IrMo3Te5 (C2/m)
functional: r²SCAN+rVV10
crystal density: 8.36 g/cc
energy relative to the most stable decomposition products: 99 meV per atom
cohesion energy: 4.45 eV atom⁻¹
DOS at the Fermi level: 0.32 per eV per atom

TaW2N5 (P3)
functional: r²SCAN
crystal density: 11.57 g/cc
energy relative to the most stable decomposition products: 178 meV per atom
cohesion energy: 6.58 eV atom⁻¹
DOS at the Fermi level: 0.06 per eV per atom